DFT results

compound; symmetry; theory; remark; net magnetic moment [μB per atom]
thortveitite-type manganese(II) diarsenate; -; r2SCAN+U; -; 0.00
Cs2TiSe3; No. 12; DFT (PBE); -; 0.00
Cu2Co7O9; No. 12; r2SCAN+U; -; 0.00
Ba2NiRhO6; Fm-3m; r2SCAN+U; -; 0.00
KMgP; No. 129; DFT (PBE); -; 0.00
Sr2Os3B5; No. 5; r2SCAN meta-GGA; -; 0.00
Zn3FeTeSe3; Pmm2; r2SCAN meta-GGA; -; 0.00
Mn2O(SeO3)2; Cm; r2SCAN+U+rVV10; -; 0.00
Dy2InGe2; No. 127; r2SCAN meta-GGA; 4f moments left out; 0.00
wolframite-type ferric niobate; -; r2SCAN+U; -; 0.00
Cs2ThU3O12; No. 69; r2SCAN meta-GGA; -; 0.00
BaWO3(TeO3); No. 146; PBE0; -; 0.00